Relaxed structures from a DFT study of an adlayer of atomic Si on Al/Cu-terminated θ-CuAl2(101)

They can include metastable forms and reference structures, such as a clean host or a free molecule. Learned potentials proposed many of the starting structures, and made any amorphous part.

A slab (Al48Cu24Si), relaxed in rev-vdW-DF2 with the first 30 atoms held:
73
Lattice="12.0884 0 0 -3.0221 11.6434 0 0 0 22.5" pbc="T T F"
Al 3.979 2.763 6
Al 10.023 2.763 6
Al 0.957 6.644 6
Al 7.001 6.644 6
Al -2.065 10.525 6
Al 3.979 10.525 6
Cu 0 1.254 6.348
Cu 6.044 1.254 6.348
Cu 3.022 5.135 6.348
Cu 9.066 5.135 6.348
Cu 0 9.016 6.348
Cu 6.044 9.016 6.348
Al 0.957 3.626 6.696
Al 7.001 3.626 6.696
Al 3.979 7.507 6.696
Al 10.023 7.507 6.696
Al 0.957 11.388 6.696
Al 7.001 11.388 6.696
Al 2.065 1.235 7.896
Al 8.11 1.235 7.896
Al -0.957 5.116 7.896
Al 5.088 5.116 7.896
Al 2.065 8.997 7.896
Al 8.11 8.997 7.896
Cu 3.022 3.607 8.244
Cu 9.066 3.607 8.244
Cu 0 7.488 8.244
Cu 6.044 7.488 8.244
Cu 3.022 11.369 8.244
Cu 9.066 11.369 8.244
Al 5.073 2.078 8.589
Al 11.117 2.082 8.596
Al 2.038 5.963 8.582
Al 8.1 5.977 8.589
Al -0.979 9.837 8.609
Al 5.072 9.834 8.597
Al 6.997 3.594 9.727
Al 3.984 7.424 9.745
Al 0.981 3.567 9.766
Al 10.031 7.459 9.76
Al 0.962 11.314 9.771
Al 7.022 11.34 9.772
Cu 6.037 5.939 10.146
Cu 3.01 9.786 10.131
Cu 3.029 2.037 10.162
Cu 9.057 2.051 10.166
Cu -0.017 5.927 10.151
Cu 9.048 9.812 10.16
Al 7.048 0.529 10.329
Al 0.963 0.488 10.507
Al 3.982 4.403 10.491
Al 10.028 4.39 10.509
Al 0.947 8.275 10.53
Al 7.029 8.253 10.509
Al 11.095 1.995 11.634
Al 2.013 5.867 11.641
Al 5.026 2.032 11.745
Al 8.063 5.866 11.677
Al 5.019 9.73 11.694
Al -0.983 9.768 11.686
Cu 3.023 0.419 12.031
Cu 0.017 4.3 12.029
Cu 6.038 4.338 12.028
Cu 3.02 8.166 12.012
Cu 9.092 8.188 12.046
Cu 9.063 0.435 12.101
Al 7.787 2.699 12.305
Al -1.354 6.401 12.342
Al 4.673 6.407 12.341
Al 1.65 2.505 12.365
Al 7.727 10.288 12.354
Al 1.763 10.353 12.375
Si 6.768 0.353 12.855

A slab (Al48Cu24Si), relaxed in rev-vdW-DF2 with the first 30 atoms held:
73
Lattice="12.0884 0 0 -3.0221 11.6434 0 0 0 22.5" pbc="T T F"
Al 3.979 2.763 6
Al 10.023 2.763 6
Al 0.957 6.644 6
Al 7.001 6.644 6
Al -2.065 10.525 6
Al 3.979 10.525 6
Cu 0 1.254 6.348
Cu 6.044 1.254 6.348
Cu 3.022 5.135 6.348
Cu 9.066 5.135 6.348
Cu 0 9.016 6.348
Cu 6.044 9.016 6.348
Al 0.957 3.626 6.696
Al 7.001 3.626 6.696
Al 3.979 7.507 6.696
Al 10.023 7.507 6.696
Al 0.957 11.388 6.696
Al 7.001 11.388 6.696
Al 2.065 1.235 7.896
Al 8.11 1.235 7.896
Al -0.957 5.116 7.896
Al 5.088 5.116 7.896
Al 2.065 8.997 7.896
Al 8.11 8.997 7.896
Cu 3.022 3.607 8.244
Cu 9.066 3.607 8.244
Cu 0 7.488 8.244
Cu 6.044 7.488 8.244
Cu 3.022 11.369 8.244
Cu 9.066 11.369 8.244
Al 5.07 2.088 8.566
Al 11.121 2.079 8.591
Al 2.037 5.961 8.571
Al 8.096 5.973 8.59
Al 5.051 9.84 8.594
Al -0.945 9.855 8.628
Al 0.967 3.579 9.748
Al 3.986 7.444 9.735
Al 7.007 11.317 9.745
Al 7.011 3.571 9.751
Al 10.046 7.445 9.767
Al 0.993 11.35 9.799
Cu 3.002 2.05 10.134
Cu 9.053 2.039 10.15
Cu 6.032 5.926 10.138
Cu -0.014 5.919 10.155
Cu 3 9.81 10.179
Cu 9.064 9.802 10.157
Al 0.978 0.494 10.488
Al 7.005 0.487 10.519
Al 3.982 4.388 10.491
Al 10.037 4.375 10.499
Al 0.968 8.242 10.469
Al 6.996 8.261 10.504
Al 5.066 2.047 11.588
Al 11.107 1.99 11.633
Al 2.023 5.86 11.639
Al 8.052 5.852 11.662
Al -1.051 9.646 11.711
Al 5.043 9.756 11.663
Cu 9.095 0.424 12.023
Cu 0.019 4.303 12.038
Cu 6.066 4.312 12.026
Cu 3.069 8.144 12.009
Cu 9.03 8.146 12.038
Cu 3.061 0.536 12.068
Al 7.716 2.532 12.343
Al 4.704 6.388 12.342
Al 7.722 10.288 12.342
Al 1.67 2.542 12.358
Al -1.375 6.382 12.353
Al 1.652 10.165 12.366
Si -0.277 10.758 13.857

A slab (Al48Cu24Si6), relaxed in rev-vdW-DF2 with the first 30 atoms held:
78
Lattice="12.0884 0 0 -3.0221 11.6434 0 0 0 22.5" pbc="T T F"
Al 3.979 2.763 6
Al 10.023 2.763 6
Al 0.957 6.644 6
Al 7.001 6.644 6
Al -2.065 10.525 6
Al 3.979 10.525 6
Cu 0 1.254 6.348
Cu 6.044 1.254 6.348
Cu 3.022 5.135 6.348
Cu 9.066 5.135 6.348
Cu 0 9.016 6.348
Cu 6.044 9.016 6.348
Al 0.957 3.626 6.696
Al 7.001 3.626 6.696
Al 3.979 7.507 6.696
Al 10.023 7.507 6.696
Al 0.957 11.388 6.696
Al 7.001 11.388 6.696
Al 2.065 1.235 7.896
Al 8.11 1.235 7.896
Al -0.957 5.116 7.896
Al 5.088 5.116 7.896
Al 2.065 8.997 7.896
Al 8.11 8.997 7.896
Cu 3.022 3.607 8.244
Cu 9.066 3.607 8.244
Cu 0 7.488 8.244
Cu 6.044 7.488 8.244
Cu 3.022 11.369 8.244
Cu 9.066 11.369 8.244
Al 5.074 2.096 8.575
Al 11.118 2.096 8.575
Al 2.052 5.978 8.575
Al 8.096 5.978 8.575
Al -0.971 9.859 8.575
Al 5.074 9.859 8.575
Al 0.967 3.583 9.766
Al 7.012 3.583 9.766
Al 3.99 7.464 9.766
Al 10.034 7.464 9.766
Al 0.967 11.345 9.766
Al 7.011 11.345 9.766
Cu 3.015 2.056 10.153
Cu 9.059 2.057 10.153
Cu -0.007 5.938 10.153
Cu 6.037 5.938 10.153
Cu 3.015 9.819 10.153
Cu 9.059 9.819 10.153
Al 0.951 0.582 10.37
Al 6.995 0.582 10.37
Al 3.973 4.463 10.37
Al 10.017 4.463 10.37
Al 0.951 8.344 10.37
Al 6.995 8.345 10.37
Al 4.971 2.028 11.871
Al 11.015 2.028 11.871
Al 1.949 5.909 11.871
Al 7.993 5.909 11.871
Al -1.073 9.79 11.871
Al 4.971 9.79 11.871
Cu 2.99 0.451 12.028
Cu 9.034 0.451 12.028
Cu -0.032 4.332 12.028
Cu 6.012 4.332 12.028
Cu 2.99 8.213 12.028
Cu 9.034 8.213 12.028
Al 1.894 2.815 12.414
Al 7.938 2.815 12.415
Al -1.128 6.696 12.414
Al 4.916 6.696 12.415
Al 1.894 10.577 12.414
Al 7.938 10.577 12.415
Si 0.791 0.507 12.942
Si 6.835 0.507 12.942
Si 3.813 4.388 12.942
Si 9.857 4.388 12.942
Si 0.791 8.269 12.942
Si 6.835 8.269 12.942

A slab (Al48Cu24Si6), relaxed in rev-vdW-DF2 with the first 30 atoms held:
78
Lattice="12.0884 0 0 -3.0221 11.6434 0 0 0 22.5" pbc="T T F"
Al 3.979 2.763 6
Al 10.023 2.763 6
Al 0.957 6.644 6
Al 7.001 6.644 6
Al -2.065 10.525 6
Al 3.979 10.525 6
Cu 0 1.254 6.348
Cu 6.044 1.254 6.348
Cu 3.022 5.135 6.348
Cu 9.066 5.135 6.348
Cu 0 9.016 6.348
Cu 6.044 9.016 6.348
Al 0.957 3.626 6.696
Al 7.001 3.626 6.696
Al 3.979 7.507 6.696
Al 10.023 7.507 6.696
Al 0.957 11.388 6.696
Al 7.001 11.388 6.696
Al 2.065 1.235 7.896
Al 8.11 1.235 7.896
Al -0.957 5.116 7.896
Al 5.088 5.116 7.896
Al 2.065 8.997 7.896
Al 8.11 8.997 7.896
Cu 3.022 3.607 8.244
Cu 9.066 3.607 8.244
Cu 0 7.488 8.244
Cu 6.044 7.488 8.244
Cu 3.022 11.369 8.244
Cu 9.066 11.369 8.244
Al 5.064 2.09 8.568
Al 11.096 2.089 8.603
Al 2.044 5.968 8.575
Al 8.107 5.985 8.585
Al -0.975 9.843 8.591
Al 5.1 9.862 8.593
Al 6.999 3.592 9.713
Al 4 7.444 9.744
Al 0.961 3.568 9.791
Al 10.041 7.465 9.755
Al 0.978 11.301 9.75
Al 7.018 11.356 9.833
Cu -0.022 5.925 10.14
Cu 6.05 5.923 10.127
Cu 3.047 9.802 10.142
Cu 3.025 2.047 10.159
Cu 9.035 2.067 10.186
Cu 9.063 9.815 10.171
Al 7.005 0.581 10.354
Al 3.939 4.504 10.364
Al 7.015 8.33 10.383
Al 0.958 0.542 10.455
Al 10.009 4.409 10.498
Al 1 8.228 10.475
Al -0.98 9.601 11.697
Al 11.085 2.05 11.794
Al 4.975 2.13 11.827
Al 8.028 5.853 11.754
Al 1.932 5.906 11.869
Al 4.962 9.783 11.907
Cu 3.079 0.442 11.971
Cu -0.044 4.333 12.021
Cu 3.045 8.113 11.969
Cu 9.071 0.485 12.137
Cu 6.019 4.38 12.055
Cu 9.049 8.169 12.068
Al 7.824 2.771 12.31
Al 1.821 2.79 12.448
Al -1.34 6.414 12.369
Al 4.965 6.688 12.427
Al 1.833 10.169 12.383
Al 8.034 10.626 12.436
Si 6.79 0.435 12.897
Si 3.776 4.396 12.914
Si 6.848 8.312 12.947
Si 0.946 0.458 13.15
Si 4.611 0.655 13.957
Si -0.175 10.603 13.995

A slab (Al48Cu24Si9), relaxed in rev-vdW-DF2 with the first 30 atoms held:
81
Lattice="12.0884 0 0 -3.0221 11.6434 0 0 0 22.5" pbc="T T F"
Al 3.979 2.763 6
Al 10.023 2.763 6
Al 0.957 6.644 6
Al 7.001 6.644 6
Al -2.065 10.525 6
Al 3.979 10.525 6
Cu 0 1.254 6.348
Cu 6.044 1.254 6.348
Cu 3.022 5.135 6.348
Cu 9.066 5.135 6.348
Cu 0 9.016 6.348
Cu 6.044 9.016 6.348
Al 0.957 3.626 6.696
Al 7.001 3.626 6.696
Al 3.979 7.507 6.696
Al 10.023 7.507 6.696
Al 0.957 11.388 6.696
Al 7.001 11.388 6.696
Al 2.065 1.235 7.896
Al 8.11 1.235 7.896
Al -0.957 5.116 7.896
Al 5.088 5.116 7.896
Al 2.065 8.997 7.896
Al 8.11 8.997 7.896
Cu 3.022 3.607 8.244
Cu 9.066 3.607 8.244
Cu 0 7.488 8.244
Cu 6.044 7.488 8.244
Cu 3.022 11.369 8.244
Cu 9.066 11.369 8.244
Al 5.067 2.07 8.567
Al 11.121 2.073 8.563
Al 2.049 5.994 8.568
Al 8.087 5.99 8.569
Al 5.065 9.846 8.58
Al -0.976 9.853 8.578
Al 0.986 3.567 9.729
Al 7.03 3.566 9.733
Al 3.988 7.477 9.809
Al 10.033 7.46 9.774
Al 0.956 11.335 9.802
Al 6.975 11.336 9.798
Cu 9.081 2.065 10.138
Cu -0.011 5.94 10.14
Cu 6.026 5.947 10.14
Cu 3.034 2.056 10.168
Cu 3.021 9.848 10.196
Cu 9.036 9.849 10.173
Al 6.999 8.352 10.34
Al 0.903 0.628 10.447
Al 7.001 0.59 10.428
Al 0.982 8.322 10.379
Al 10.092 4.411 10.475
Al 4.013 4.455 10.468
Al 8.124 5.956 11.613
Al -1.033 9.748 11.597
Al 2.051 5.978 11.654
Al 10.962 2.018 11.844
Al 4.999 2.062 11.765
Al 5.024 9.785 11.811
Cu 0.166 4.325 11.967
Cu 6.217 4.344 11.958
Cu 9.035 8.211 12.035
Cu 2.933 0.5 12.075
Cu 8.952 0.491 12.083
Cu 2.952 8.249 12.097
Al 8.321 3.042 12.441
Al 2.277 3.065 12.447
Al 7.899 10.598 12.449
Al -1.141 6.581 12.459
Al 4.844 6.592 12.472
Al 2.046 10.688 12.476
Si 6.804 8.207 12.877
Si 0.664 8.353 12.973
Si 0.678 0.592 13.089
Si 6.802 0.734 13.092
Si 4.304 4.223 13.419
Si 10.349 4.212 13.427
Si -0.138 10.568 13.898
Si 0.224 2.859 14.003
Si 6.276 2.954 14.026

A slab (Al48Cu24Si9), relaxed in rev-vdW-DF2 with the first 30 atoms held:
81
Lattice="12.0884 0 0 -3.0221 11.6434 0 0 0 22.5" pbc="T T F"
Al 3.979 2.763 6
Al 10.023 2.763 6
Al 0.957 6.644 6
Al 7.001 6.644 6
Al -2.065 10.525 6
Al 3.979 10.525 6
Cu 0 1.254 6.348
Cu 6.044 1.254 6.348
Cu 3.022 5.135 6.348
Cu 9.066 5.135 6.348
Cu 0 9.016 6.348
Cu 6.044 9.016 6.348
Al 0.957 3.626 6.696
Al 7.001 3.626 6.696
Al 3.979 7.507 6.696
Al 10.023 7.507 6.696
Al 0.957 11.388 6.696
Al 7.001 11.388 6.696
Al 2.065 1.235 7.896
Al 8.11 1.235 7.896
Al -0.957 5.116 7.896
Al 5.088 5.116 7.896
Al 2.065 8.997 7.896
Al 8.11 8.997 7.896
Cu 3.022 3.607 8.244
Cu 9.066 3.607 8.244
Cu 0 7.488 8.244
Cu 6.044 7.488 8.244
Cu 3.022 11.369 8.244
Cu 9.066 11.369 8.244
Al 5.067 2.079 8.58
Al 11.098 2.086 8.576
Al 2.05 5.97 8.57
Al 8.1 5.991 8.566
Al -0.968 9.861 8.583
Al 5.081 9.858 8.567
Al 7.009 3.597 9.742
Al 0.967 3.562 9.753
Al 3.981 7.468 9.771
Al 10.02 7.466 9.768
Al 0.948 11.341 9.824
Al 6.981 11.341 9.77
Cu 9.014 2.068 10.15
Cu 6.047 5.955 10.116
Cu 3.03 9.817 10.119
Cu 3.015 2.03 10.195
Cu -0.015 5.949 10.154
Cu 9.044 9.849 10.17
Al 6.941 0.613 10.388
Al 4.036 4.428 10.364
Al 9.999 4.478 10.438
Al 0.973 8.325 10.379
Al 6.988 8.351 10.383
Al 0.912 0.61 10.464
Al 10.941 2.079 11.716
Al 2.072 5.927 11.697
Al -1.029 9.75 11.681
Al 8.031 5.929 11.815
Al 4.931 2.13 11.908
Al 4.964 9.797 11.907
Cu 8.979 0.453 12.034
Cu 0.069 4.38 11.984
Cu 6.058 4.386 12.02
Cu 2.988 8.207 12.044
Cu 9.032 8.225 12.033
Cu 2.906 0.495 12.188
Al 2.05 10.501 12.304
Al 8.028 2.956 12.391
Al -1.157 6.67 12.435
Al 4.966 6.748 12.37
Al 7.924 10.597 12.419
Al 2.045 2.937 12.459
Si 6.815 0.681 12.973
Si 3.897 4.507 12.987
Si 0.772 8.274 13.021
Si 6.841 8.295 12.963
Si 0.53 0.72 13.085
Si 10.07 4.291 13.195
Si -0.041 2.933 14.005
Si 0.015 10.439 14.031
Si 4.623 0.667 14.156

A slab (Al48Cu24Si9), relaxed in rev-vdW-DF2 with the first 30 atoms held:
81
Lattice="12.0884 0 0 -3.0221 11.6434 0 0 0 22.5" pbc="T T F"
Al 3.979 2.763 6
Al 10.023 2.763 6
Al 0.957 6.644 6
Al 7.001 6.644 6
Al -2.065 10.525 6
Al 3.979 10.525 6
Cu 0 1.254 6.348
Cu 6.044 1.254 6.348
Cu 3.022 5.135 6.348
Cu 9.066 5.135 6.348
Cu 0 9.016 6.348
Cu 6.044 9.016 6.348
Al 0.957 3.626 6.696
Al 7.001 3.626 6.696
Al 3.979 7.507 6.696
Al 10.023 7.507 6.696
Al 0.957 11.388 6.696
Al 7.001 11.388 6.696
Al 2.065 1.235 7.896
Al 8.11 1.235 7.896
Al -0.957 5.116 7.896
Al 5.088 5.116 7.896
Al 2.065 8.997 7.896
Al 8.11 8.997 7.896
Cu 3.022 3.607 8.244
Cu 9.066 3.607 8.244
Cu 0 7.488 8.244
Cu 6.044 7.488 8.244
Cu 3.022 11.369 8.244
Cu 9.066 11.369 8.244
Al 5.069 2.086 8.58
Al 11.118 2.103 8.567
Al 2.039 5.955 8.571
Al 8.077 5.954 8.566
Al -0.967 9.856 8.589
Al 5.073 9.871 8.574
Al 10.047 7.431 9.73
Al 3.989 7.451 9.749
Al 0.942 3.569 9.794
Al 6.984 3.594 9.799
Al 0.966 11.361 9.791
Al 7.012 11.369 9.77
Cu -0.006 5.928 10.133
Cu 2.999 9.833 10.128
Cu 3.023 2.075 10.203
Cu 9.071 2.105 10.172
Cu 6.021 5.953 10.164
Cu 9.036 9.823 10.15
Al 7.051 0.582 10.346
Al 1.001 0.547 10.377
Al 3.939 4.482 10.423
Al 9.961 4.513 10.436
Al 0.963 8.329 10.44
Al 7.002 8.314 10.48
Al 5.092 2.07 11.725
Al 11.112 2.059 11.688
Al 1.921 5.881 11.723
Al -1.073 9.828 11.735
Al 5.06 9.882 11.67
Al 7.914 5.884 11.842
Cu 9.147 8.159 11.932
Cu 9.11 0.488 12.036
Cu 3.109 8.254 11.974
Cu 3.065 0.508 12.123
Cu -0.154 4.384 12.076
Cu 5.874 4.408 12.107
Al 7.934 2.911 12.415
Al -0.842 6.837 12.41
Al 2.066 10.643 12.391
Al 1.853 2.876 12.457
Al 5.21 6.941 12.479
Al 7.913 10.462 12.485
Si 0.741 0.528 12.921
Si 6.926 0.579 12.937
Si 9.736 4.546 13.089
Si 3.662 4.578 13.067
Si 1.025 8.294 13.236
Si 7.261 8.113 13.423
Si 9.224 6.795 14.025
Si 3.037 6.866 13.954
Si 0.018 10.462 13.951

A slab (Al48Cu24Si9), relaxed in rev-vdW-DF2 with the first 30 atoms held:
81
Lattice="12.0884 0 0 -3.0221 11.6434 0 0 0 22.5" pbc="T T F"
Al 3.979 2.763 6
Al 10.023 2.763 6
Al 0.957 6.644 6
Al 7.001 6.644 6
Al -2.065 10.525 6
Al 3.979 10.525 6
Cu 0 1.254 6.348
Cu 6.044 1.254 6.348
Cu 3.022 5.135 6.348
Cu 9.066 5.135 6.348
Cu 0 9.016 6.348
Cu 6.044 9.016 6.348
Al 0.957 3.626 6.696
Al 7.001 3.626 6.696
Al 3.979 7.507 6.696
Al 10.023 7.507 6.696
Al 0.957 11.388 6.696
Al 7.001 11.388 6.696
Al 2.065 1.235 7.896
Al 8.11 1.235 7.896
Al -0.957 5.116 7.896
Al 5.088 5.116 7.896
Al 2.065 8.997 7.896
Al 8.11 8.997 7.896
Cu 3.022 3.607 8.244
Cu 9.066 3.607 8.244
Cu 0 7.488 8.244
Cu 6.044 7.488 8.244
Cu 3.022 11.369 8.244
Cu 9.066 11.369 8.244
Al 5.073 2.091 8.56
Al 11.116 2.079 8.582
Al 2.046 5.979 8.577
Al 8.085 5.968 8.568
Al -0.975 9.857 8.576
Al 5.08 9.854 8.583
Al 7.027 3.544 9.744
Al 0.944 3.606 9.796
Al 3.991 7.463 9.766
Al 10.021 7.471 9.756
Al 0.956 11.344 9.756
Al 6.997 11.348 9.812
Cu 2.999 2.101 10.131
Cu 6.021 5.936 10.143
Cu -0.021 5.956 10.134
Cu 9.085 2.039 10.196
Cu 3.009 9.835 10.155
Cu 9.047 9.85 10.164
Al 0.942 0.62 10.361
Al 7.015 0.554 10.441
Al 10.059 4.429 10.417
Al 0.995 8.305 10.368
Al 6.978 8.351 10.404
Al 3.926 4.493 10.457
Al 8.056 5.917 11.606
Al 4.971 2.046 11.654
Al 4.966 9.748 11.704
Al -0.999 9.864 11.749
Al 11.076 2.087 11.831
Cu 6.098 4.329 11.949
Al 1.956 5.899 11.885
Cu 2.984 0.5 11.99
Cu 2.992 8.179 12.027
Cu 9.066 8.286 12.006
Cu -0.064 4.412 12.101
Cu 8.994 0.488 12.164
Al 8.146 2.926 12.443
Al 1.961 2.963 12.413
Al -0.995 6.829 12.381
Al 1.922 10.62 12.379
Al 4.892 6.609 12.452
Al 8.076 10.668 12.458
Si 0.849 0.639 12.971
Si 0.84 8.364 12.973
Si 6.656 0.678 13.071
Si 9.822 4.652 13.104
Si 6.803 8.242 13.068
Si 4.052 4.219 13.216
Si 8.927 6.842 13.923
Si 5.991 10.429 13.944
Si 6.042 2.896 13.975

A slab (Al48Cu24Si12), relaxed in rev-vdW-DF2 with the first 30 atoms held:
84
Lattice="12.0884 0 0 -3.0221 11.6434 0 0 0 22.5" pbc="T T F"
Al 3.979 2.763 6
Al 10.023 2.763 6
Al 0.957 6.644 6
Al 7.001 6.644 6
Al -2.065 10.525 6
Al 3.979 10.525 6
Cu 0 1.254 6.348
Cu 6.044 1.254 6.348
Cu 3.022 5.135 6.348
Cu 9.066 5.135 6.348
Cu 0 9.016 6.348
Cu 6.044 9.016 6.348
Al 0.957 3.626 6.696
Al 7.001 3.626 6.696
Al 3.979 7.507 6.696
Al 10.023 7.507 6.696
Al 0.957 11.388 6.696
Al 7.001 11.388 6.696
Al 2.065 1.235 7.896
Al 8.11 1.235 7.896
Al -0.957 5.116 7.896
Al 5.088 5.116 7.896
Al 2.065 8.997 7.896
Al 8.11 8.997 7.896
Cu 3.022 3.607 8.244
Cu 9.066 3.607 8.244
Cu 0 7.488 8.244
Cu 6.044 7.488 8.244
Cu 3.022 11.369 8.244
Cu 9.066 11.369 8.244
Al -0.98 9.866 8.541
Al 5.064 2.082 8.6
Al 11.097 2.068 8.6
Al 2.076 5.963 8.552
Al 8.101 5.967 8.576
Al 5.073 9.863 8.584
Al 10.048 7.456 9.74
Al 0.957 3.539 9.782
Al 6.988 3.607 9.808
Al 3.983 7.462 9.759
Al 0.957 11.317 9.774
Al 7.016 11.359 9.825
Cu 0.055 5.883 10.084
Cu 2.988 2.07 10.178
Cu 9.016 2.112 10.219
Cu 6.028 5.967 10.163
Cu 3.024 9.827 10.164
Cu 9.076 9.83 10.169
Al 0.918 0.554 10.439
Al 6.995 0.587 10.383
Al 3.947 4.498 10.438
Al 10.031 4.453 10.436
Al 1.023 8.312 10.448
Al 7.066 8.326 10.461
Al 5.004 2.024 11.63
Al -0.907 9.776 11.583
Al 5.117 9.826 11.63
Al 10.985 1.958 11.739
Al 8.02 5.977 11.718
Al 1.97 5.946 11.772
Cu 2.961 0.447 12.001
Cu 9.237 8.224 12.02
Cu 3.176 8.255 12.036
Cu 8.934 0.47 12.102
Cu -0.045 4.306 12.076
Cu 5.972 4.422 12.088
Al -0.794 6.75 12.191
Al 2.039 2.863 12.469
Al 8.115 2.998 12.521
Al 5.289 6.955 12.467
Al 1.88 10.479 12.538
Al 7.896 10.528 12.456
Si 6.689 0.613 12.986
Si 3.785 4.524 13.123
Si 0.711 0.55 13.181
Si 9.88 4.695 13.197
Si 1.241 7.973 13.43
Si 7.305 8.154 13.453
Si 5.96 2.828 13.926
Si -0.088 2.751 13.959
Si 3.221 6.717 14.09
Si -0.987 8.591 14.115
Si -0.389 10.947 14.096
Si 9.273 6.915 14.187

A slab (Al48Cu24Si12), relaxed in rev-vdW-DF2 with the first 30 atoms held:
84
Lattice="12.0884 0 0 -3.0221 11.6434 0 0 0 22.5" pbc="T T F"
Al 3.979 2.763 6
Al 10.023 2.763 6
Al 0.957 6.644 6
Al 7.001 6.644 6
Al -2.065 10.525 6
Al 3.979 10.525 6
Cu 0 1.254 6.348
Cu 6.044 1.254 6.348
Cu 3.022 5.135 6.348
Cu 9.066 5.135 6.348
Cu 0 9.016 6.348
Cu 6.044 9.016 6.348
Al 0.957 3.626 6.696
Al 7.001 3.626 6.696
Al 3.979 7.507 6.696
Al 10.023 7.507 6.696
Al 0.957 11.388 6.696
Al 7.001 11.388 6.696
Al 2.065 1.235 7.896
Al 8.11 1.235 7.896
Al -0.957 5.116 7.896
Al 5.088 5.116 7.896
Al 2.065 8.997 7.896
Al 8.11 8.997 7.896
Cu 3.022 3.607 8.244
Cu 9.066 3.607 8.244
Cu 0 7.488 8.244
Cu 6.044 7.488 8.244
Cu 3.022 11.369 8.244
Cu 9.066 11.369 8.244
Al 5.064 2.087 8.562
Al 11.1 2.083 8.571
Al 2.046 5.975 8.563
Al 8.095 5.96 8.596
Al 5.066 9.848 8.566
Al -0.971 9.864 8.581
Al 6.998 11.343 9.739
Al 0.96 3.584 9.75
Al 6.992 3.581 9.799
Al 4 7.44 9.754
Al 10.025 7.488 9.796
Al 0.943 11.373 9.803
Cu -0.023 5.978 10.143
Cu 3.013 2.076 10.182
Cu 9.034 2.091 10.15
Cu 6.049 5.916 10.172
Cu 2.979 9.847 10.152
Cu 9.057 9.837 10.177
Al 1.008 0.554 10.425
Al 6.95 0.606 10.422
Al 9.972 4.529 10.409
Al 0.942 8.342 10.44
Al 7.058 8.287 10.43
Al 3.965 4.449 10.459
Al 5.049 9.824 11.542
Al 11.09 2.071 11.572
Al 5.004 2.005 11.694
Al 1.958 5.968 11.741
Al -0.982 9.847 11.663
Al 7.983 5.915 11.793
Cu 9.068 0.518 11.975
Cu -0.034 4.401 11.97
Cu 3.11 8.229 11.967
Cu 5.938 4.33 12.142
Cu 2.957 0.518 12.223
Cu 9.061 8.293 12.151
Al 8.084 2.904 12.419
Al 2.034 2.979 12.386
Al 5.15 6.794 12.4
Al -0.861 6.923 12.421
Al 1.8 10.415 12.408
Al 8.069 10.729 12.41
Si 6.885 0.512 13.104
Si 0.672 0.79 13.098
Si 9.913 4.481 13.125
Si 6.743 8.567 13.093
Si 3.725 4.621 13.172
Si 1.182 8.063 13.401
Si -0.102 3.005 13.927
Si 5.838 10.731 13.923
Si 9.163 6.655 13.961
Si 4.588 0.811 14.107
Si 6.054 2.768 14.063
Si 3.164 6.823 14.061

A slab (Al48Cu24Si12), relaxed in rev-vdW-DF2 with the first 30 atoms held:
84
Lattice="12.0884 0 0 -3.0221 11.6434 0 0 0 22.5" pbc="T T F"
Al 3.979 2.763 6
Al 10.023 2.763 6
Al 0.957 6.644 6
Al 7.001 6.644 6
Al -2.065 10.525 6
Al 3.979 10.525 6
Cu 0 1.254 6.348
Cu 6.044 1.254 6.348
Cu 3.022 5.135 6.348
Cu 9.066 5.135 6.348
Cu 0 9.016 6.348
Cu 6.044 9.016 6.348
Al 0.957 3.626 6.696
Al 7.001 3.626 6.696
Al 3.979 7.507 6.696
Al 10.023 7.507 6.696
Al 0.957 11.388 6.696
Al 7.001 11.388 6.696
Al 2.065 1.235 7.896
Al 8.11 1.235 7.896
Al -0.957 5.116 7.896
Al 5.088 5.116 7.896
Al 2.065 8.997 7.896
Al 8.11 8.997 7.896
Cu 3.022 3.607 8.244
Cu 9.066 3.607 8.244
Cu 0 7.488 8.244
Cu 6.044 7.488 8.244
Cu 3.022 11.369 8.244
Cu 9.066 11.369 8.244
Al 5.07 2.072 8.557
Al 11.125 2.095 8.589
Al 2.058 5.983 8.604
Al 8.101 5.992 8.576
Al -1 9.836 8.567
Al 5.083 9.85 8.588
Al 7.009 3.572 9.702
Al 0.978 3.58 9.772
Al 4.003 7.465 9.797
Al 10.02 7.462 9.831
Al 0.961 11.294 9.767
Al 6.975 11.345 9.831
Cu 3.036 2.004 10.09
Cu 9.046 2.078 10.144
Cu 6.027 5.933 10.14
Cu -0.017 5.946 10.191
Cu 3.043 9.837 10.187
Cu 9.031 9.859 10.217
Al 7.004 0.596 10.41
Al 3.983 4.465 10.44
Al 1.001 8.324 10.357
Al 7.04 8.339 10.384
Al 0.896 0.564 10.48
Al 10.098 4.388 10.475
Al 8.128 5.923 11.569
Al -1.005 9.719 11.627
Al 4.975 2.001 11.705
Al 2.027 6.024 11.771
Al 5.09 9.801 11.794
Al 10.963 2.024 11.853
Cu 2.963 0.406 12.008
Cu 6.207 4.297 11.957
Cu 8.918 0.534 12.101
Cu 0.162 4.31 12.06
Cu 9.014 8.231 12.138
Cu 3.04 8.27 12.069
Al 2.164 2.78 12.235
Al 4.795 6.502 12.399
Al 8.329 3.062 12.478
Al -1.188 6.519 12.537
Al 7.992 10.87 12.477
Al 1.954 10.599 12.56
Si 0.806 8.24 12.915
Si 6.72 0.671 13.042
Si 6.71 8.011 12.984
Si 0.892 0.691 13.288
Si 4.191 4.133 13.309
Si 10.359 4.156 13.565
Si 6.162 2.872 14.016
Si -0.3 10.635 14.048
Si 1.929 4.689 14.061
Si -1.678 8.617 14.12
Si 0.271 2.894 14.201
Si 8.081 9.294 14.393
